First-principles data

[GFN1-xTB (tight binding)] zirconium disulfide (ZrS₂) [No. 14], (001) biaxial strain, ε = -1.2% (remark: doubtful): average electron effective mass = 3.54 m0